DFT results

GGA-PBEsol gives Sc4PdNi2Cu (R-3m) (-0.5% biaxial strain in the (10-10) plane) (remark: without LO-TO splitting) a top zone-centre optical mode of 260 cm⁻¹.
r²SCAN gives AlBiCu₂OSe₃ (P1, no. 1) a directional harmonic mean hole mass ⟨1/mh*⟩⁻¹ of 1.964 m_0.
PET-OMat-S+D3(BJ) (machine-learned potential) predicts that Zn₂MgSeTe₂ (P3m1, no. 156) has a lowest optical-branch frequency at the BZ center (negative for an imaginary mode) of 31.93 cm⁻¹.
HSE gives BiIn₂Au₂Sb (P4̄m2, no. 115) (+1% biaxial strain in the (001) plane) a calculated bandgap of 0.00 eV.